Within rVV10, Zr3SSeTe4 (space group P3m1) ((0001) plane strained biaxially by +1%) is found to have a D(E) averaged from about 0.2 eV below to about 0.2 eV above E_F of 0.218 states/eV per atom, a strain energy per atom of 1.595 meV atom⁻¹ and a mean in-plane stress σ_∥ (positive = tensile) of 0.818 GPa.
Within r2SCAN+rVV10, CsCl-type PdIn ((111) plane strained biaxially by +2%) is found to have a D(E) averaged from about 0.2 eV below to about 0.2 eV above E_F of 0.323 states/eV per atom, a mean carrier speed at the Fermi energy of 10.87 10⁵ m/s, a strain energy per atom of 8.387 meV atom⁻¹ and a mean in-plane stress σ_∥ (positive = tensile) of 4.268 GPa.
the scandium gallium phosphide Sc2GaP (space group Cmcm) was studied in PET-OMat-S (machine-learned potential) (remark: without LO-TO splitting), where its highest optical phonon frequency at Γ equals 355 cm-1.
Within GGA-PBEsol, the scandium selenide Sc2Se3 (space group Pnma) ((001) plane strained biaxially by +3%) is found to have a volume per atom of 21 Å^3/atom.
Within GGA-PBEsol, HfAgZn2 intermetallic (space group Fm-3m) is found to have a bulk modulus B of 123 GPa.
MgHfPd2 intermetallic (space group Fm-3m) was studied in r²SCAN, where its D(E) averaged from about 0.2 eV below to about 0.2 eV above E_F equals 0.537 states/eV per atom, its mean carrier speed at the Fermi energy equals 6.423 10⁵ m/s, its Hill-averaged shear modulus G_H equals 44.57 GPa, its E_VRH equals 121.0 GPa, its C11 equals 182.4 GPa and its C12 equals 121.9 GPa.
Sc2Se2Te (space group Immm) ((100) plane strained biaxially by +0.5%) was studied in HSE, where its calculated E_g equals 1.5 eV.
In the lab, unstrained Rh (phase not stated) shows a band gap of 0 eV (a metal, no gap). Rh (space group P6_3/mmc) (+2% biaxial strain parallel to (0001), zero out-of-plane strain) was studied in optB88-vdW, where its calculated E_g equals 0.0 eV.
NiCu intermetallic (space group Pm-3m) (keeping the PdCu lattice) was studied in HSE, where its D(E) averaged from about 0.2 eV below to about 0.2 eV above E_F equals 0.687 states/eV per atom, its spin polarization near the Fermi level equals -64.28 % and its largest single-site spin moment (m_max) equals 0.975 Bohr magnetons.
Within r²SCAN, ordered AgIn0.5Al0.5Se2 (space group I-4) is found to have a unit cell dimension a of 6.078 angstrom, a c-axis lattice parameter of 11.40 angstrom, a ρ_calc of 5.313 g/cm^3 and a mean nearest-neighbour distance of 2.491 angstrom.
Within LDA, Sr2Al2Si2PN5 (space group P1) (remark: doubtful: it includes the strain energy of another functional's geometry) is found to have a formation energy of -1.3 eV atom⁻¹.
Within MACE-MPA-0 (machine-learned potential), TiVMoCu (space group F-43m) is found to have a formation energy of 0.0 eV atom⁻¹.
Ni2CuAl3 intermetallic (space group Cmmm) (pressure: 20 GPa) was studied in PET-OMat-S (machine-learned potential), where its volume per atom equals 11 Å^3/atom.
Within rev-vdW-DF2, the mercury lead sulfide HgPbS (space group P3m1) is found to have a volume per atom of 30 Å^3/atom.
Ag2CdGeS2Se2 (space group Fmm2) was studied in r²SCAN, where its effective mass of electrons equals 0.10 mₑ.
Within r2SCAN+rVV10, ordered In0.625Al0.375N (space group Cm) is found to have a formation energy of -0.6 eV atom⁻¹.